Crystal, Space group, System, Functional, Remark, Result
bare Cu(111), -, "(dimethylamino)trimethylsilane adsorbed, 0.88 nm² cell", r²SCAN+rVV10, -, shortest distance from the molecule's N to the surface's Cu 2.36 Å; elongation of the molecule's most stretched Si-N bond on adsorption 4 %; net Bader charge of the adsorbed molecule 0.00 e
"wz-AlN:Ca,Ti with 16.7% Ca and 16.7% Ti as percentages of all cation sites", -, "(0001) film at -1% biaxial strain, one quasi-random Al32Ca8Ti8N48 cell", r²SCAN+rVV10, -, density 3.359 g/cm³; effective polar phonon frequency (perpendicular to c) 589 cm-1; effective polar phonon frequency (along c) 506 cm-1
amorphous TiO2 with 4.1 OH per nm², -, "reaction O-H* + Ti(NMe2)4 → O-Ti(NMe2)3* + HNMe2 (Ti(NMe2)4 = tetrakis(dimethylamido)titanium) at a full inhibitor layer of butanethiol (bound by BuSH + OH* → C4H9S* + H2O; 2.7 per nm²), less one molecule per cell,, 1.46 nm² cell", r²SCAN+rVV10, one patch of a glass that a learned potential made, Bader charge of the reacting O atom at the transition state -1.24 e; Bader charge of the reacting H atom at the transition state 0.59 e; Bader charge of the reacting Ti atom at the transition state 2.06 e; Bader charge of the reacting N atom at the transition state -1.24 e
amorphous HfO2 with 6.7 OH per nm², -, "reaction [C6H6N]* + Hf(MeCp)2Me(OMe) → Me* + [C6H6N]Hf(MeCp)2(OMe) (Hf(MeCp)2Me(OMe) = methoxo(methyl)bis(methylcyclopentadienyl)hafnium) at a full inhibitor layer of aniline (bound by aniline + OH* → C6H6N* + H2O; 4.2 per nm²), 1.19 nm² cell", r²SCAN+rVV10, not checked against measurements; one patch of a glass that a learned potential made, reaction energy (from the separated reactants to the adsorbed products) -0.55 eV; reaction energy (from the separated reactants to the separated products) 0.38 eV
Re2Al, "I4/mmm, tetragonal", O substituting for Re in an off-center position, PBEsol + defect scattering theory, not checked against measurements, residual resistivity in the dilute limit (averaged over directions) 32.6 μΩ cm per at.%
the aqueous equilibrium [Fe(H2O)6]³⁺ + C2H4NO2⁻ ⇌ [Fe(C2H4NO2)(H2O)4]²⁺ + 2 H2O, -, "ligand, in any protonation state: acetohydroxamate", ωB97M-V/SMD//B3LYP-D4 with 12 explicit outer waters, this method missed its lab check; the method's mean absolute error on like measurements is 1.8 log units, log10 of the binding constant at 25 °C 11.7; standard Gibbs energy of reaction at 25 °C -66.6 kJ/mol
reactant complex of the gas-phase reaction MoH2Cp2 + Si(NH2)3 → MoHCp2 + SiH(NH2)3, -, "doublet; second reactant: a molecular model of a K centre, which is a threefold Si with an unpaired electron; surface modeled: silicon nitride", ωB97X-D3(BJ), -, Mo-H distance (bond that the reaction breaks) 1.69 Å; Mo-H Mayer bond order (bond that the reaction breaks) 0.67; Si-H distance (bond that the reaction forms) 1.92 Å; Si-H Mayer bond order (bond that the reaction forms) 0.26
low quartz (silicon dioxide), -, "H(i)-H(i) pair, charge -1, spin 1/2, about C2 symmetry, nucleus: O with 2 Si at 1.61 Å, 3.07 Å from the atom with the most spin, mean of 2 alike", PBEsol on HSE06 geometries, this charge is never the stable one, isotropic ¹⁷O hyperfine coupling a -1.64 MHz; axial ¹⁷O hyperfine coupling b (A∥ = a + 2b) -0.62 MHz; quadrupole coupling eQVzz/h of ¹⁷O -5.17 MHz; net spin on the atom (in its Voronoi cell) 0.004 electrons